Computed values

Q: What does transition-state theory on r2SCAN+rVV10 give for the reaction [C4H10O2Si]H* + HfCl4 → [C4H10O2Si]HfCl3* + HCl at a full inhibitor layer of butyltrihydroxysilane (bound by Si(nBu)(OH)3 + H* → SiC4H11O2* + H2O; 2.8 per nm²) on amorphous SiO2 with 4.1×10¹⁴ OH/cm² (1.45 nm² periodic slab, gas held at 10 Pa) (remark: not checked against measurements; one patch of a glass that a learned potential made; the slab has a lower form; with estimated vibrations)?
A: The Arrhenius activation energy of the reaction from the adsorbed state at 250 °C is 0.81 eV, the log10 of the pre-exponential factor for the reaction from the adsorbed state in s⁻¹ at 250 °C is 13.1, the log10(k/s⁻¹) from the adsorbed state at 250 °C is 5.3, the log10 k_r (reverse reaction, k_r in s⁻¹) at 250 °C is 12.1, the Arrhenius-form activation energy for release of the gaseous product from the surface at 250 °C is 0.30 eV and the log10 A (s⁻¹) for desorption of the gaseous product at 250 °C is 15.6.

Q: What does transition-state theory on r2SCAN+rVV10 give for the reaction N-H* + WCl5 → N-WCl4* + HCl on a-Si3N4 with 4.3 NH2/nm² and 4.3 NH/nm² (1.16 nm² periodic slab, gas held at 10 Pa) (remark: this method missed its lab check on sticking probabilities; includes a surface proton's move; its edge-sharing tetrahedra may be unusually reactive; one patch of a glass that a learned potential made; other bonds change too; the slab has a lower form)?
A: The Arrhenius activation energy of the reaction from the adsorbed state at 250 °C is 0.79 eV, the log10 of the pre-exponential factor for the reaction from the adsorbed state in s⁻¹ at 250 °C is 12.9 and the log10(k/s⁻¹) from the adsorbed state at 250 °C is 5.3.

Q: What does transition-state theory on r2SCAN+rVV10 give for the reaction Hf(MeCp)2Me(OMe) → C14H19HfO* + H* (by C-H scission; Hf(MeCp)2Me(OMe) = methoxo(methyl)bis(methylcyclopentadienyl)hafnium) at a full inhibitor layer of butanethiol (bound by BuSH → C4H9* + S* + ½ H2; 2.7 per nm²) on bare W(110) (1.48 nm² cell, gas at 10 Pa) (remark: not checked against measurements; with estimated vibrations)?
A: The Arrhenius activation energy of the reaction from the adsorbed state at 250 °C is 1.16 eV, the log10 of the pre-exponential factor for the reaction from the adsorbed state in s⁻¹ at 250 °C is 10.7, the log10(k/s⁻¹) from the adsorbed state at 250 °C is -0.5, the log10 k_r (reverse reaction, k_r in s⁻¹) at 250 °C is 4.8 and the log10 of the reactive sticking coefficient at 250 °C is -11.5.

Q: What does transition-state theory on rev-vdW-DF2//r2SCAN+rVV10 give for the reaction TaCl5 → TaCl4* + Cl* on clean (0001) facet of Ru (1.01 nm² periodic slab, gas held at 10 Pa) (remark: this method missed its lab check on sticking probabilities)?
A: The Arrhenius activation energy of the reaction from the adsorbed state at 250 °C is 0.13 eV, the log10(k/s⁻¹) from the adsorbed state at 250 °C is 11.3, the log10 k_r (reverse reaction, k_r in s⁻¹) at 250 °C is 5.2 and the log10 of the reactive sticking coefficient at 250 °C is 0.0.

Task: estimate the transition-state theory on HSE06-D3(BJ)//r2SCAN+rVV10 result for the reaction CHO2* + H2 → HCOOH + H* at a full inhibitor layer of HCOOH (bound by HCOOH + OH* → CHO2* + H2O; 4.5 per nm²) on amorphous Al2O3 with 7.2×10¹⁴ OH/cm² (1.11 nm² periodic slab, gas held at 10 Pa) (remark: r2SCAN+rVV10 missed its lab check on layers' densities and losses; one patch of a glass that a learned potential made; the slab has a lower form).
Answer: Arrhenius activation energy of the reaction from the adsorbed state at 250 °C 1.41 eV, log10(k/s⁻¹) from the adsorbed state at 250 °C -2.6, log10 k_r (reverse reaction, k_r in s⁻¹) at 250 °C 10.6, Arrhenius-form activation energy for release of the gaseous product from the surface at 250 °C 0.91 eV, log10 of the first-order rate constant for desorption of the gaseous product in s⁻¹ at 250 °C 8.3 and log10 of the reactive sticking coefficient at 250 °C -17.8